Relaxed structures from a DFT study of these cases:
- a Si vacancy with added 3 H near the interface of Si4O5N2 on Si(001)
- a Si vacancy near the interface of Si4O5N2 on Si(001)

They can include metastable forms and reference structures, such as a clean host or a free molecule. Learned potentials proposed many of the starting structures, and made any amorphous part.

A periodic cell (H9N22O54Si153, charge -1), relaxed in HSE06:
238
Lattice="11.5491 0 0 0 11.5491 0 -0.5436 -0.5228 28.8671" pbc="T T T"
O 10.899 7.286 0.158
O 0.378 11.349 0.315
O 3.29 11.316 0.333
Si 10.286 11.416 0.511
Si 2.189 3.559 0.645
Si 9.288 3.835 0.589
O 5.142 6.025 0.607
Si 4.93 11.242 0.63
Si 4.562 7.532 0.67
Si 5.183 3.292 0.827
Si 9.457 7.443 0.995
Si 2.261 7.581 1.031
Si 1.832 11.347 1.127
Si 9.553 1.784 1.828
O 5.541 8.07 1.853
Si 1.78 5.517 2.027
Si 9.54 9.573 1.965
Si 5.471 1.458 2.128
Si 5.455 5.238 2.051
Si 1.829 1.828 2.228
Si 9.355 5.518 2.235
Si 5.517 9.659 2.298
Si 1.802 9.42 2.386
Si 7.568 1.717 3.266
Si 11.347 1.857 3.417
Si 7.372 5.604 3.43
Si 11.387 5.555 3.428
Si 7.603 9.649 3.394
Si 3.629 5.557 3.51
Si 11.323 9.451 3.52
Si 3.686 1.722 3.629
Si 3.671 9.563 3.746
Si 7.482 3.645 4.738
Si 7.483 7.609 4.712
Si 7.569 -0.069 4.821
Si 11.341 7.492 4.815
Si 11.351 11.446 4.787
Si 3.685 3.684 4.914
Si 11.366 3.702 4.862
Si 3.681 7.509 4.877
Si 3.627 11.447 5.052
Si 9.394 7.527 6.139
Si 9.464 -0.107 6.195
Si 1.734 3.682 6.238
Si 5.626 3.671 6.214
Si 9.401 3.699 6.162
Si 1.721 7.529 6.19
Si 5.623 7.552 6.187
Si 5.643 11.423 6.221
Si 1.655 11.433 6.257
Si 9.406 5.625 7.544
Si 1.697 9.471 7.536
Si 9.434 9.474 7.508
Si 1.711 1.781 7.613
Si 5.604 1.767 7.586
Si 9.441 1.795 7.568
Si 1.732 5.625 7.582
Si 5.634 5.623 7.554
Si 5.602 9.477 7.551
Si 3.666 1.754 8.925
Si 7.515 1.768 8.927
Si 3.685 5.633 8.921
Si 7.519 5.627 8.95
Si 11.342 5.631 8.929
Si 3.637 9.492 8.872
Si 7.525 9.48 8.903
Si 11.346 9.481 8.902
Si 11.351 1.78 8.955
Si -0.185 -0.161 10.302
Si 3.646 -0.171 10.283
Si 7.511 -0.153 10.286
Si -0.187 3.693 10.292
Si 3.671 3.679 10.268
Si 7.506 3.679 10.275
Si -0.184 7.586 10.276
Si 3.646 7.595 10.26
Si 7.524 7.576 10.283
Si 5.569 -0.157 11.639
Si 9.431 -0.158 11.647
Si 9.425 3.643 11.61
Si 1.755 3.669 11.64
Si 5.585 3.696 11.638
Si 9.453 7.601 11.632
Si 5.572 7.658 11.611
Si 1.749 -0.184 11.685
Si 1.736 7.562 11.665
Si 9.497 5.602 12.841
Si 5.513 5.703 12.871
Si 9.435 1.744 13.025
Si 1.734 1.752 13.043
Si 5.562 1.752 13.005
Si 1.714 5.592 12.977
Si 9.443 9.511 13.047
Si 1.764 9.462 13.096
Si 5.622 9.537 13.091
Si 7.523 5.783 14.021
Si -0.232 5.509 14.3
Si 3.65 5.693 14.326
Si -0.201 1.669 14.414
Si 7.484 1.724 14.366
Si 3.669 1.805 14.416
Si -0.206 9.326 14.401
Si 3.722 9.483 14.49
Si 7.564 9.613 14.5
Si 7.35 3.864 15.264
Si 0.12 7.369 15.625
Si 7.635 7.536 15.586
Si 3.639 3.791 15.719
Si 3.71 -0.096 15.812
Si -0.274 3.575 15.778
Si 3.859 7.525 15.828
Si -0.19 11.26 15.772
Si 7.621 -0.016 16.039
Si 9.091 3.869 16.726
Si 9.646 7.087 16.69
Si 5.648 4.453 16.771
H 2.716 7.505 16.765
Si 5.867 6.806 16.896
Si 1.713 0.122 17.044
H 1.671 1.621 17.019
Si 1.705 4.131 17.035
H 1.603 5.598 17.232
Si 5.568 -0.024 17.286
N 9.341 5.441 17.38
Si 9.697 -0.038 17.454
O 8.314 2.773 17.761
H 0.2 7.953 18.205
O 5.345 10.124 18.175
O 6.048 3.951 18.323
O 1.136 8.209 18.268
N 5.653 1.35 18.421
N 9.86 7.646 18.398
O 9.482 10.238 18.444
O 10.261 1.109 18.53
O 2.019 3.522 18.531
O 6.306 6.969 18.481
Si 6.911 2.602 18.58
Si 9.725 6.014 18.912
Si 1.84 -0.035 19.412
Si 9.407 8.941 19.4
O 11.136 5.435 19.461
O 3.353 8.702 19.495
Si 4.404 9.944 19.505
N 3.567 -0.086 19.601
Si 1.748 8.468 19.726
Si 4.552 1.323 19.788
Si 7.157 7.057 19.85
Si 10.861 1.325 20.037
N 1.037 1.476 20.011
N 7.819 8.658 19.985
O 7.417 2.304 20.083
Si 1.932 3.008 20.05
N 8.511 5.935 20.098
N 1.23 10.078 20.232
N 3.489 2.504 20.604
O 1.356 7.121 20.654
O 10.387 9.058 20.747
O 7.55 -0.321 20.802
Si 0.462 5.715 20.794
O 5.402 9.672 20.753
O 10.551 0.022 20.933
O 10.155 2.518 20.889
O 1.353 4.313 20.941
H 6.168 6.832 20.909
Si 7.002 9.724 21.028
Si 7.06 1.176 21.209
Si -0.137 10.246 21.236
N 5.386 1.153 21.335
Si 9.03 5.651 21.705
N 10.765 5.884 22.02
H 2.953 0.463 22.103
Si 3.9 1.58 22.075
O 8.65 4.162 22.214
Si 9.26 2.672 22.251
O 8.003 1.655 22.431
O 8.094 6.679 22.546
O 7.283 9.244 22.566
O 0.411 10.42 22.762
Si 7.212 7.8 23.292
O 5.625 7.412 23.366
O 3.961 2.026 23.646
O 10.167 2.418 23.561
H 1.296 4.782 23.714
Si 10.959 6.17 23.709
O 10.804 7.75 24.084
Si 0.972 10.915 24.217
H 7.069 4.389 24.325
N 0.848 5.46 24.315
O 3.219 8.08 24.348
O 2.486 -0.05 24.379
O 9.644 5.547 24.447
O 0.055 0.583 24.739
Si 4.701 7.502 24.689
Si 3.575 1.038 24.915
N 7.818 7.749 24.9
Si 10.45 1.678 24.964
N 7.11 4.953 25.161
N 0.875 9.489 25.155
Si 8.38 6.094 25.3
O 4.89 0.246 25.43
O 4.605 6.019 25.373
Si 10.903 8.756 25.355
O 9.779 9.909 25.456
O 9.172 0.913 25.6
Si 2.192 8.497 25.553
N 5.368 8.607 25.826
O 10.909 2.813 26.004
Si 1.339 5.547 25.966
Si 7.048 8.825 26.024
N 7.256 10.546 26.031
O 3.04 1.962 26.128
Si 5.739 5.141 26.164
O 1.803 7.072 26.222
Si 8.883 11.012 26.254
O 2.473 4.473 26.39
Si 5.91 -0.095 26.66
O 10.881 7.915 26.729
O 2.959 9.365 26.665
N 5.098 3.675 26.796
N 8.868 6.163 26.926
Si 3.402 3.295 27.011
N -0.002 5.259 27.011
Si 4.45 9.086 27.184
O 6.451 1.288 27.305
Si -0.416 3.628 27.367
O 6.299 6.022 27.417
Si 10.452 6.513 27.423
O 7.45 8.373 27.537
O 9.209 11.018 27.846
Si 6.07 2.748 27.931
Si 7.628 6.793 27.934
N 5.089 10.524 27.892
O 0.719 2.837 28.187
O 4.368 7.881 28.237
O 9.904 3.63 28.383
O 7.442 3.406 28.47
H 1.204 7.293 28.54
N 3.184 2.995 28.724

A periodic cell (H9N22O54Si153, net moment 1 μB), relaxed in HSE06:
238
Lattice="11.5491 0 0 0 11.5491 0 -0.5436 -0.5228 28.8671" pbc="T T T"
O 10.91 7.285 0.156
O 0.388 11.349 0.314
O 3.299 11.317 0.332
Si 10.296 11.415 0.508
Si 2.198 3.56 0.646
Si 9.297 3.834 0.58
O 5.153 6.027 0.605
Si 4.939 11.244 0.625
Si 4.572 7.534 0.669
Si 5.19 3.291 0.823
Si 9.468 7.442 0.992
Si 2.271 7.582 1.026
Si 1.841 11.348 1.124
Si 9.561 1.784 1.821
O 5.547 8.07 1.857
Si 5.465 5.237 2.045
Si 1.79 5.519 2.024
Si 9.55 9.572 1.959
Si 5.479 1.457 2.126
Si 1.838 1.828 2.226
Si 9.368 5.515 2.228
Si 5.526 9.662 2.294
Si 1.812 9.42 2.381
Si 7.578 1.717 3.258
Si 11.355 1.857 3.41
Si 7.384 5.604 3.421
Si 11.397 5.555 3.421
Si 7.614 9.649 3.387
Si 3.64 5.559 3.505
Si 11.332 9.45 3.513
Si 3.695 1.723 3.625
Si 3.681 9.565 3.741
Si 7.492 3.645 4.729
Si 7.493 7.609 4.702
Si 7.578 -0.068 4.813
Si 11.35 7.492 4.806
Si 11.359 11.445 4.777
Si 3.694 3.684 4.908
Si 11.374 3.702 4.854
Si 3.691 7.51 4.87
Si 3.635 11.449 5.048
Si 9.402 7.527 6.128
Si 9.473 -0.107 6.185
Si 1.741 3.682 6.228
Si 5.638 3.672 6.205
Si 9.41 3.699 6.152
Si 1.729 7.53 6.18
Si 5.633 7.553 6.176
Si 1.661 11.433 6.247
Si 5.653 11.424 6.213
Si 5.641 5.624 7.542
Si 9.413 5.626 7.532
Si 1.703 9.472 7.524
Si 5.61 9.477 7.539
Si 9.441 9.474 7.496
Si 1.718 1.781 7.601
Si 5.618 1.769 7.578
Si 9.453 1.795 7.557
Si 1.74 5.626 7.571
Si 3.674 1.755 8.906
Si 7.53 1.767 8.918
Si 11.361 1.782 8.946
Si 3.693 5.632 8.906
Si 7.526 5.627 8.937
Si 11.349 5.631 8.916
Si 3.643 9.493 8.857
Si 7.533 9.481 8.891
Si 11.352 9.484 8.89
Si 3.681 3.676 10.25
Si 3.653 7.596 10.242
Si -0.177 -0.161 10.292
Si 3.658 -0.167 10.263
Si 7.518 -0.155 10.274
Si -0.176 3.696 10.284
Si 7.516 3.681 10.262
Si -0.18 7.587 10.26
Si 7.522 7.576 10.268
Si 5.575 -0.155 11.623
Si 9.437 -0.148 11.636
Si 9.433 3.641 11.6
Si 1.769 3.662 11.627
Si 5.594 3.683 11.617
Si 1.74 7.562 11.642
Si 9.454 7.603 11.613
Si 5.572 7.657 11.6
Si 1.763 -0.169 11.665
Si 9.478 5.607 12.827
Si 5.516 5.692 12.839
Si 5.568 1.748 12.992
Si 9.431 1.749 13.025
Si 1.744 1.753 13.041
Si 1.748 5.592 12.954
Si 9.415 9.513 13.025
Si 1.796 9.469 13.06
Si 5.621 9.538 13.075
Si 7.506 5.771 14.013
Si -0.217 5.424 14.242
Si 3.672 5.68 14.319
Si -0.194 9.451 14.332
Si -0.199 1.675 14.402
Si 7.478 1.719 14.365
Si 3.681 1.795 14.407
Si 3.725 9.493 14.488
Si 7.548 9.632 14.499
Si 7.332 3.859 15.262
Si -0.162 7.404 15.435
Si 7.571 7.541 15.554
Si 3.641 3.777 15.711
Si -0.191 -0.25 15.796
Si 3.719 -0.095 15.816
Si -0.29 3.558 15.794
Si 3.886 7.518 15.786
Si 7.615 -0.011 16.05
H 1.194 7.356 16.055
Si 9.063 3.856 16.73
Si 5.635 4.442 16.78
Si 9.512 7.083 16.77
Si 5.84 6.788 16.928
Si 1.728 0.142 17.042
H 1.69 1.642 16.995
Si 1.705 4.1 17.026
H 1.616 5.578 17.203
Si 5.566 -0.032 17.306
N 9.304 5.423 17.392
Si 9.682 -0.04 17.471
O 8.298 2.754 17.755
H 1.255 7.474 17.755
O 1.147 8.307 18.219
O 5.346 10.119 18.194
O 6.044 3.946 18.325
N 5.646 1.348 18.426
N 9.746 7.624 18.409
O 9.471 10.227 18.441
O 10.251 1.107 18.535
O 2.016 3.536 18.529
O 6.321 6.978 18.485
Si 6.902 2.594 18.592
Si 9.689 5.998 18.936
Si 1.841 -0.029 19.405
O 11.119 5.436 19.443
Si 9.395 8.94 19.415
O 3.382 8.69 19.55
Si 4.413 9.947 19.536
N 3.563 -0.087 19.604
Si 1.764 8.474 19.699
Si 4.545 1.325 19.798
Si 7.152 7.066 19.878
Si 10.855 1.322 20.046
N 1.032 1.478 20
N 7.811 8.667 20.018
O 7.413 2.307 20.09
Si 1.927 3.009 20.051
N 8.485 5.917 20.122
N 1.213 10.069 20.176
N 3.483 2.508 20.603
O 1.355 7.109 20.579
O 10.391 9.046 20.743
O 7.556 -0.308 20.817
Si 0.448 5.715 20.779
O 5.408 9.7 20.785
O 10.556 0.01 20.93
O 10.146 2.511 20.895
O 1.339 4.315 20.926
H 6.141 6.841 20.914
Si 7.007 9.74 21.063
Si 7.057 1.184 21.225
Si -0.129 10.233 21.224
N 5.381 1.161 21.339
Si 9.025 5.653 21.727
N 10.766 5.893 22.013
H 2.943 0.476 22.101
Si 3.895 1.589 22.084
O 8.652 4.164 22.231
Si 9.26 2.674 22.265
O 7.996 1.666 22.445
O 8.095 6.698 22.545
O 7.292 9.263 22.597
O 0.455 10.406 22.733
Si 7.218 7.811 23.31
O 5.633 7.421 23.367
O 10.175 2.42 23.564
O 3.961 2.032 23.651
H 1.278 4.759 23.72
Si 10.967 6.176 23.708
O 10.81 7.756 24.075
Si 0.99 10.907 24.203
H 7.079 4.381 24.33
N 0.856 5.463 24.308
O 3.227 8.082 24.346
O 2.5 -0.053 24.374
O 9.646 5.553 24.435
O 0.059 0.571 24.705
Si 4.707 7.505 24.692
Si 3.582 1.037 24.92
N 7.826 7.749 24.911
Si 10.467 1.671 24.962
N 0.883 9.487 25.146
N 7.117 4.952 25.161
Si 8.386 6.092 25.303
O 4.902 0.25 25.427
O 4.612 6.021 25.372
Si 10.91 8.757 25.352
O 9.787 9.91 25.452
O 9.188 0.913 25.602
Si 2.199 8.496 25.552
N 5.375 8.61 25.829
O 10.944 2.801 25.997
Si 1.347 5.545 25.961
Si 7.054 8.826 26.033
N 7.265 10.547 26.033
O 3.044 1.958 26.133
Si 5.745 5.141 26.163
O 1.809 7.071 26.217
Si 8.893 11.011 26.254
O 2.478 4.469 26.384
Si 5.92 -0.092 26.659
O 10.89 7.911 26.723
O 2.962 9.364 26.665
N 5.104 3.675 26.794
N 8.877 6.159 26.927
Si 3.408 3.294 27.009
N 0.005 5.255 27.006
Si 4.455 9.09 27.183
O 6.463 1.29 27.304
Si -0.405 3.623 27.361
O 6.306 6.023 27.415
Si 10.461 6.51 27.421
O 7.456 8.373 27.545
O 9.219 11.016 27.845
Si 6.076 2.748 27.928
Si 7.636 6.791 27.934
N 5.095 10.528 27.889
O 0.723 2.837 28.195
O 4.377 7.888 28.241
O 9.903 3.619 28.362
O 7.441 3.413 28.476
H 1.213 7.294 28.536
N 3.191 2.998 28.724

A periodic cell (H6N22O54Si154), relaxed in r2SCAN:
236
Lattice="11.5491 0 0 0 11.5491 0 -0.5436 -0.5228 28.8671" pbc="T T T"
O 10.894 7.36 0.094
O 3.304 11.327 0.342
O 0.412 11.362 0.317
Si 10.315 11.394 0.492
Si 9.278 3.834 0.554
O 5.11 6.034 0.599
Si 4.946 11.261 0.636
Si 2.176 3.577 0.721
Si 4.55 7.553 0.66
Si 5.149 3.279 0.845
Si 9.481 7.468 0.998
Si 2.258 7.603 1.039
Si 1.853 11.364 1.147
Si 9.565 1.783 1.798
O 5.562 8.084 1.825
Si 5.464 5.245 2.035
Si 9.572 9.585 1.982
Si 1.808 5.547 2.069
Si 5.485 1.461 2.155
Si 9.419 5.522 2.206
Si 1.848 1.831 2.276
Si 5.55 9.671 2.287
Si 1.828 9.439 2.406
Si 7.594 1.728 3.267
Si 11.351 1.862 3.422
Si 7.414 5.61 3.392
Si 7.629 9.661 3.4
Si 3.672 5.581 3.535
Si 11.415 5.569 3.451
Si 11.353 9.469 3.54
Si 3.711 1.731 3.665
Si 3.711 9.582 3.753
Si 7.518 3.666 4.734
Si 7.52 7.612 4.702
Si 7.598 -0.055 4.83
Si 11.375 -0.087 4.807
Si 11.373 7.511 4.83
Si 3.721 3.701 4.937
Si 11.391 3.707 4.873
Si 3.723 7.534 4.894
Si 3.664 11.455 5.081
Si 9.425 7.55 6.145
Si 5.683 -0.104 6.247
Si 9.491 -0.089 6.212
Si 5.672 3.692 6.231
Si 9.431 3.717 6.176
Si 1.757 7.552 6.201
Si 5.67 7.574 6.196
Si 1.686 -0.096 6.276
Si 1.764 3.697 6.252
Si 9.448 5.651 7.548
Si 9.469 9.494 7.525
Si 1.751 1.801 7.637
Si 5.658 1.79 7.619
Si 9.476 1.814 7.59
Si 1.771 5.648 7.59
Si 5.678 5.649 7.567
Si 1.733 9.491 7.553
Si 5.651 9.497 7.571
Si 3.71 1.781 8.948
Si -0.166 5.66 8.937
Si 3.725 5.659 8.929
Si -0.165 9.505 8.921
Si 3.677 9.515 8.884
Si 7.571 9.511 8.931
Si -0.16 1.805 8.98
Si 7.568 1.789 8.975
Si 7.569 5.664 8.957
Si 3.692 -0.15 10.301
Si -0.142 -0.14 10.329
Si 7.564 -0.141 10.342
Si -0.142 3.731 10.309
Si 3.72 3.714 10.286
Si 7.566 3.73 10.291
Si -0.139 7.61 10.293
Si 3.694 7.62 10.274
Si 7.575 7.606 10.303
Si 5.647 3.744 11.642
Si 9.479 3.702 11.641
Si 5.624 7.684 11.623
Si 1.796 -0.148 11.708
Si 5.602 -0.144 11.674
Si 9.498 -0.133 11.708
Si 1.799 3.698 11.657
Si 1.783 7.59 11.68
Si 9.506 7.639 11.658
Si 5.582 5.743 12.896
Si 9.531 5.663 12.895
Si 5.625 1.801 12.986
Si 9.487 1.805 13.049
Si 1.791 5.624 12.997
Si 1.784 1.788 13.069
Si 1.833 9.489 13.114
Si 5.663 9.536 13.128
Si 9.499 9.519 13.116
Si 7.566 5.831 14.097
Si -0.16 5.514 14.317
Si 7.529 1.745 14.365
Si -0.157 1.757 14.445
Si 3.75 1.872 14.393
Si 3.723 5.716 14.351
Si -0.11 9.453 14.467
Si 3.759 9.474 14.538
Si 7.6 9.639 14.545
Si 7.373 3.87 15.27
Si 3.86 -0.042 15.738
Si -0.07 7.416 15.66
Si 7.588 7.591 15.68
Si -0.141 -0.168 15.84
Si 3.681 3.829 15.766
Si -0.197 3.654 15.854
Si 3.734 7.509 15.932
Si 7.7 0.018 16.049
Si 9.118 3.854 16.717
Si 1.873 0.38 16.838
H 1.847 1.877 16.751
Si 5.701 4.456 16.819
Si 9.535 7.072 16.892
Si 5.78 6.815 16.953
Si 1.781 4.395 17.1
Si 1.726 6.865 17.082
Si 5.667 0.02 17.279
N 9.229 5.409 17.423
Si 9.715 -0.09 17.535
O 8.399 2.745 17.762
O 5.459 10.177 18.173
O 9.453 10.07 18.336
N 5.737 1.393 18.416
O 6.165 3.977 18.366
O 6.164 6.964 18.545
Si 7.009 2.605 18.604
O 2.085 3.828 18.63
O 1.417 7.531 18.554
N 9.833 7.479 18.584
O 10.168 1.022 18.704
Si 9.57 5.841 19.021
Si 1.908 0.103 19.111
O 3.395 8.834 19.388
N 3.611 -0.011 19.524
O 10.772 4.84 19.536
Si 9.4 8.881 19.461
Si 4.464 10.03 19.474
Si 1.779 8.683 19.648
N 1.062 10.274 19.587
Si 4.617 1.365 19.768
N 1.092 1.531 19.797
Si 7.035 7.031 19.903
Si 2.008 2.973 20.004
N 7.785 8.582 20.004
Si 10.987 1.205 20.107
O 7.556 2.254 20.094
N 8.296 5.801 20.161
N 3.556 2.532 20.587
O 7.585 11.158 20.711
O 10.291 9.178 20.77
O 5.399 9.716 20.762
Si -0.364 4.323 21.002
H 6.047 6.873 20.973
Si 7.002 9.68 21.031
O 10.805 0.005 21.102
O 10.355 2.694 21.072
O 1.178 3.909 21.103
O 1.118 8.421 21.085
Si 0.173 9.981 21.11
Si 7.124 1.09 21.168
N 5.452 1.168 21.316
Si 8.723 5.48 21.782
H 3.006 0.455 22.065
Si 3.951 1.572 22.071
N 10.477 5.423 22.091
O 8.314 3.977 22.274
O 8.119 1.423 22.41
Si 9.181 2.617 22.4
O 7.962 6.591 22.638
O 7.268 9.215 22.579
O 0.832 10.442 22.568
Si 7.143 7.795 23.348
O 5.561 7.415 23.391
O 3.983 2.022 23.64
H 1.526 5.391 23.631
O 10.104 2.497 23.686
Si 10.841 6.037 23.702
O 10.675 7.668 23.871
Si 1.06 10.862 24.095
N 0.768 5.408 24.307
O 3.166 8.053 24.343
O 2.54 -0.082 24.433
H 6.973 4.367 24.377
O 0.046 0.504 24.538
O 9.58 5.483 24.564
Si 4.642 7.505 24.719
Si 3.595 1.043 24.93
N 7.761 7.733 24.945
Si 10.527 1.607 24.984
N 0.815 9.418 25.02
N 7.028 4.939 25.207
Si 10.833 8.683 25.162
O 9.732 9.858 25.333
O 4.944 0.305 25.435
O 4.536 6.025 25.413
Si 8.296 6.07 25.364
Si 2.122 8.469 25.534
O 9.243 0.874 25.642
N 5.313 8.633 25.831
O -0.432 2.677 26.022
Si 1.277 5.521 25.966
N 7.257 10.543 26.045
O 3.019 1.954 26.137
Si 6.996 8.828 26.063
Si 5.664 5.147 26.214
O 1.783 7.038 26.229
Si 8.907 10.948 26.225
O 2.414 4.455 26.423
O 10.811 7.81 26.523
O 2.873 9.378 26.638
Si 5.933 -0.068 26.678
N 5.049 3.669 26.829
Si 3.356 3.283 27.036
N -0.076 5.214 26.982
N 8.779 6.139 26.984
Si 4.373 9.131 27.169
O 6.496 1.306 27.342
Si -0.429 3.574 27.359
Si 10.39 6.491 27.371
O 6.223 6.048 27.455
O 7.386 8.382 27.582
O 9.268 10.895 27.812
N 5.054 10.557 27.875
Si 6.035 2.752 27.963
Si 7.56 6.801 27.994
O 9.763 3.513 28.192
O 4.309 7.924 28.229
O 0.633 2.861 28.328
O 7.346 3.481 28.569
H 1.184 7.308 28.552
N 3.141 2.98 28.75
